[HSE] B3Ru2 (#194) (remark: not checked against measurements): product of bulk resistivity and electron mean free path for current along a, with constant mean free path = 13.1 ×10⁻¹⁶ Ω m², (ρ₀λ)_c, constant mean free path = 19.6 ×10⁻¹⁶ Ω m², orientation-averaged ρ₀λ figure of merit in the constant-mean-free-path approximation = 14.7 ×10⁻¹⁶ Ω m²
[RPBE] body-centered cubic Nb (remark: not checked against measurements; the phonons aren't converged): ρλ at constant λ = 4.02 ×10⁻¹⁶ Ω m²
[HSE] CoGa3 (#136), crystal structure from r2SCAN: product of bulk resistivity and electron mean free path for current along a, with constant mean free path = 36.7 ×10⁻¹⁶ Ω m², (ρ₀λ)_c, constant mean free path = 35.3 ×10⁻¹⁶ Ω m², ρλ product (constant mean free path, from the direction-averaged conductivity) = 36.2 ×10⁻¹⁶ Ω m²
[GGA-PBEsol] H2Ta (#225), crystal structure from r2SCAN: ρλ at constant λ = 7.24 ×10⁻¹⁶ Ω m²
[r2SCAN+SOC] cubic Pt3Zr, crystal structure from r2SCAN: ρλ at constant λ = 69.5 ×10⁻¹⁶ Ω m²
[GGA-PBEsol] CuNi2Ti (#59), axes labelled so that a is shorter than b (remark: not checked against measurements): product of bulk resistivity and electron mean free path for current along a, with constant mean free path = 8.91 ×10⁻¹⁶ Ω m², (ρ₀λ)_b, constant mean free path = 9.88 ×10⁻¹⁶ Ω m², (ρ₀λ)_c, constant mean free path = 22.2 ×10⁻¹⁶ Ω m², orientation-averaged ρ₀λ figure of merit in the constant-mean-free-path approximation = 11.6 ×10⁻¹⁶ Ω m²
[RPBE] L10 CdPd (remark: not checked against measurements): product of bulk resistivity and electron mean free path for current along a, with constant mean free path = 15.1 ×10⁻¹⁶ Ω m², (ρ₀λ)_c, constant mean free path = 8.96 ×10⁻¹⁶ Ω m², orientation-averaged ρ₀λ figure of merit in the constant-mean-free-path approximation = 12.3 ×10⁻¹⁶ Ω m²
[GGA-PBEsol] fcc Ba, crystal structure from r2SCAN (remark: the lattice has imaginary phonons at 295 K in one or more functionals): ρλ at constant λ = 29.5 ×10⁻¹⁶ Ω m²